First-principles data

Compound & Case & Theory & Remark & Energy referenced to the polar Pca21 film [meV per formula unit] \\
\hline
In:HfO₂ in the non-polar Pbcn phase, with In on 6.25% of cation sites and compensating V_O on 1.56% of O sites & clamped to the polar phase's (001) plane at -2% biaxial strain, in its own lowest orientation, one quasi-random Hf30In2O63 cell & r²SCAN+rVV10 & not checked against measurements & 42.4 \\
polar orthorhombic (Pca21) HfO2 with La on 6.25% of the cation sites and Ta on 6.25% of the cation sites & clamped to the polar phase's (001) plane at 0% biaxial strain, in its own lowest orientation, one quasi-random Hf28La2Ta2O64 cell & r²SCAN+rVV10 & not checked against measurements & 0.0 \\
monoclinic P21/c HfO₂ doped with 12.5% Ce on the cation sites & clamped to the polar phase's (001) plane at -2% biaxial strain, in its own lowest orientation, one quasi-random Hf28Ce4O64 cell & r²SCAN & not checked against measurements; the monoclinic phase is strongly distorted & -19.8 \\
aluminum-doped ZrO₂ in the polar Pca2_1 phase, Al on 12.5% of cation sites with compensating V_O on 3.12% of O sites & clamped to the polar phase's (111) plane at 0% biaxial strain, in its own lowest orientation, one quasi-random Zr28Al4O62 cell & r²SCAN+rVV10 & not checked against measurements; the polar phase is strongly distorted; the best-oriented polar phase is strongly distorted & 0.0 \\
La,Ta co-doped antipolar orthorhombic Pbca Hf₀.₅Zr₀.₅O₂ with 6.25% La and 6.25% Ta on the cation sites & clamped to the polar phase's (001) plane at 0% biaxial strain, in its own lowest orientation, one quasi-random Hf14Zr14La2Ta2O64 cell & r²SCAN+rVV10 & not checked against measurements & -14.8 \\
tetragonal polymorph of ZrO₂ (P42/nmc) with titanium replacing 12.5% of the host cations & clamped to the polar phase's (111) plane at -2% biaxial strain, in its own lowest orientation, one quasi-random Zr28Ti4O64 cell & r²SCAN & the same calculation in r2SCAN+rVV10 missed its lab check; the tetragonal cell is distorted, and is tetragonal only on average & -15.9 \\
Gd-doped, O-deficient tetragonal HfO₂ (P42/nmc) with Gd on 6.25% of cation sites and compensating vacancies on 1.56% of O sites & clamped to the polar phase's (001) plane at +1% biaxial strain, in its own lowest orientation, one quasi-random Hf30Gd2O63 cell & LDA & the same calculation in r2SCAN+rVV10 missed its lab check; the tetragonal cell is distorted, and is tetragonal only on average & 21.3 \\
polar orthorhombic (Pca21) HfO2 with Er on 6.25% of the cation sites and compensating vacancies on 1.56% of the O sites & clamped to the polar phase's (001) plane at -2% biaxial strain, in its own lowest orientation, one quasi-random Hf30Er2O63 cell & HSE06 on r²SCAN+rVV10 geometries & not checked against measurements & -34.7 \\